calcium- and titanium-codoped wurtzite AlN, with 16.7% and 16.7% of cation sites occupied, respectively, (0001) film at +1% biaxial strain, one quasi-random Al32Ca8Ti8N48 cell; PBEsol (remark: the same calculation in HSE06 missed its lab check); calculated bandgap (counting any defect levels) 1.36 eV